Computed values

*CH2N → *HCN + *H on the Co/Si-terminated CoSi2(110) facet; harmonic transition-state theory on optB88-vdW//rev-vdW-DF2 (remark: the same calculation in rev-vdW-DF2 missed its lab check on barriers); 200 °C forward rate constant, log10(k/s⁻¹) 1.7; 300 °C forward rate constant, log10(k/s⁻¹) 3.6; 400 °C forward rate constant, log10(k/s⁻¹) 5.0; 300 °C reverse rate constant per site at unit coverages, log10(k/s⁻¹) 7.6